| formula | symmetry | experiment | theory | remark | result |
|---|---|---|---|---|---|
| La2YSn7 | #65 | - | DFT-r2SCAN | metallic, and in good metals electrons carry most of the heat | bulk over shear modulus 1.92; longitudinal sound speed 3.75 km/s; transverse sound speed 2.08 km/s; mean sound speed 2.31 km/s; Debye temperature 226 K; minimum lattice thermal conductivity 0.47 W/(m K) |
| AgGa5Te8 | #5 | - | r2SCAN+rVV10 | - | band centre from the valence band top (filled shells, Te 5s) -11.27 eV; electrons per atom (filled shells, Te 5p) 4.2; band centre from the valence band top (filled shells, Te 5p) -2.80 eV |
| UMoB4 | #55 | - | DFT-r2SCAN | - | mean Bader basin volume (U) 17.2 Å³; mean Bader basin volume (Mo) 12.7 Å³; mean Bader basin volume (B) 8.3 Å³ |
| HfNiPdZn | I-4m2 | - | DFT-r2SCAN | - | field gradient Vzz (Zn) -0.08 ×10²¹ V/m²; field gradient's asymmetry (Zn) 0.00; quadrupole coupling size (Zn) 0.223 MHz; highest NQR line (Zn) 0.067 MHz |
| Ca3Pd4Ga2 | C2/m | - | DFT-r2SCAN | - | resistivity times mean free path along worst axis 35.1 ×10⁻¹⁶ Ω m² |
| C12H15Cl2CoN4O | P-1 | - | r2SCAN+rVV10 | - | nearest neighbours (O–H) 0.98 Å; nearest neighbours (N–H) 1.03 Å; nearest neighbours (C–H) 1.08 Å; nearest neighbours (C–N) 1.27 Å; nearest neighbours (Co–N) 1.86 Å; nearest neighbours (H–Cl) 2.11 Å |
| Cs5OsO6 | #12 | - | DFT-HSE06 | - | sizes of the largest moments within atomic spheres (Os) 0.44 μB |
| YScW2N6 | C2/c | - | DFT-r2SCAN | - | distance to the next valence band 0.15 eV |
| Li4Sc3InS8 | #166 | - | DFT-r2SCAN | - | electron mass (in the ab plane) 0.31 m_e; electron mass (along c) 3.4 m_e |
| Sr2Ga3Si2 | #12 | - | DFT-r2SCAN | - | plasma frequency 3.70 eV; rms Fermi velocity 5.83 ×10⁵ m/s; resistivity times mean free path 22.0 ×10⁻¹⁶ Ω m²; lowest plasma frequency 2.95 eV; highest plasma frequency 4.19 eV; resistivity times mean free path along best axis 18.0 ×10⁻¹⁶ Ω m² |
| Cs2TiF6 | #225 | - | DFT-r2SCAN | - | mean Bader charge (Cs) 0.94 e; mean Bader charge (Ti) 2.52 e; mean Bader charge (F) -0.73 e |
| Ba2Fe2O5 | #74 | - | r2SCAN+U | - | bulk over shear modulus 2.09; longitudinal sound speed 5.63 km/s; transverse sound speed 3.04 km/s; mean sound speed 3.39 km/s; Debye temperature 412 K; minimum lattice thermal conductivity 1.1 W/(m K) |
| Nd3CuSiS7 | #173 | density 4.901 g/cm³ (hexagonal, calculated from X-ray cell) | DFT-r2SCAN | 4f levels left out | energy above hull 0.0 meV/atom; density 4.78 g/cm³ |
| C28H24N6 | P-1 | - | r2SCAN+rVV10 | - | energy above hull 180 meV/atom; cohesive energy 5.19 eV/atom; density 1.41 g/cm³ |
| ZrTi2Fe9 | #166 | - | DFT-r2SCAN | - | site moments (Zr) -0.56 μB; site moments (Ti) -1.17 μB |
| ZrMnNiAl5 | I4mm | - | DFT-r2SCAN | - | nearest neighbours (Ni–Al) 2.46 Å; nearest neighbours (Mn–Al) 2.50 Å; nearest neighbours (Zr–Al) 2.84 Å |